Computed values

Within DFT (PBE), CuPt-ordered GaP0.5As0.5 (ε = +1.5% along [11-20], all other strain components zero) (remark: without LO-TO splitting) is found to have a highest optical phonon frequency at Γ of 334 1/cm.